{"formula": "HfTi₂N₄", "sg": "Pnma, #62", "xc": "HSE06", "calculated Eg [eV]": 0.70}
{"formula": "PdTl2", "sg": "I4/mcm", "xc": "r²SCAN", "calculated Eg [eV]": 0.00, "lab value": "band gap = 0 eV (C16, a metal, no gap)"}
{"formula": "ScInSe₃", "sg": "Cmc2₁, #36", "xc": "r2SCAN+rVV10", "calculated Eg [eV]": 0.92}
{"formula": "K₂As₂P", "sg": "Fmmm, #69", "xc": "HSE06", "calculated Eg [eV]": 0.99}
{"formula": "pyrochlore yttrium dititanate", "sg": "Fd3̄m, #227", "xc": "HSE06", "calculated Eg [eV]": 4.55}
{"formula": "chromium(III) fluoride (CrF₃)", "sg": "R3̄c, #167", "xc": "PBE0", "calculated Eg [eV]": 6.02}
{"formula": "CdGa₄As₄Se", "sg": "R3m, #160", "xc": "HSE06+D3", "calculated Eg [eV]": 1.36}
{"formula": "Dy₃P₂Se", "sg": "P3̄m1, #164", "xc": "r²SCAN", "remark": "4f levels left out", "calculated Eg [eV]": 0.00}